According to r2SCAN+rVV10, TiN (100)/Fe3Al2Si4 (001) has a work of separation of 2.81 J/m², a shortest distance across of 1.89 Å and a contact potential of -1.18 eV.

At the r2SCAN+rVV10 level, I-42d ZnSnAs2(100) on I-42d ZnSnP2(100), fit 2 shows a work of separation of 1.80 J/m², a shortest distance across of 2.34 Å and an interface dipole of -0.12 eV.

According to r2SCAN+rVV10, Zn2PN3 (100)/InGaZnO4 (11-20) has a work of separation of 1.16 J/m², a shortest distance across of 2.01 Å and an interface dipole of -0.17 eV.

According to r2SCAN+rVV10, TiRu (100)/LiNbO3 (11-20) (remark: this method failed a lab check: work of separation) has a work of separation of 3.03 J/m².

According to r2SCAN+rVV10, GeSe (100)/hexagonal BN (0001) has a work of separation of 0.34 J/m², a shortest distance across of 3.44 Å and an interface dipole of 0.27 eV.

According to r2SCAN+rVV10, an AgMg (110) coating on TaSi2 (0001) has a work of separation of 2.33 J/m², a work of adhesion (at most twice the metal's surface energy) of 2.18 J/m², a contact angle of 0 degrees and a spacing of 2.25 Å.

According to r2SCAN+rVV10, NbSe2 (0001)/Ra (110) has a work of separation of 1.79 J/m², a shortest distance across of 3.06 Å and a contact potential of 3.41 eV.

According to r2SCAN+rVV10, a TiAl (101) coating on CaF2 (111) (remark: this method failed a lab check: a work of adhesion's change between two substrates) has a work of separation of 0.53 J/m², a work of adhesion (at most twice the metal's surface energy) of 0.53 J/m² and a contact angle of 138 degrees.